Computed values

When monoclinic Cu2PtO4 [C2/m] is calculated with r2SCAN+U, the energy of formation is -0.67 eV/atom.